formula; method; distance to the nearest Ta atom (at its lowest site) [Å]; height above the clean surface's outermost atom (at its lowest site) [Å]; Bader charge (at its lowest site) [e]; magnitude of its Hirshfeld spin moment (at its lowest site) [μB]
a single Sb adatom on Ta(100); r2SCAN+rVV10; 2.86; 1.63; -1.01; 0.00